Calculated properties

Crystal & Case & Theory & Remark & ¹¹⁵In NMR quadrupolar coupling parameter C_Q [MHz] & EFG asymmetry parameter η \\
\hline
amorphous InGaZnO4 of low density (4.75 g/cm³) & In atom (bonded to 4 O and 1 H; to 5 O without the defect; 1.97 Å from the defect) at an O vacancy holding one H (charge +1; as H on metal; the missing O was bonded to 3 In; nearest metals In at 2.2 Å, In at 2.2 Å, In at 3.0 Å, Zn at 3.2 Å and In at 3.7 Å) & DFT-r2SCAN & such values missed their lab check, which had only other elements; a learned potential made the glass & 223 & 0.65 \\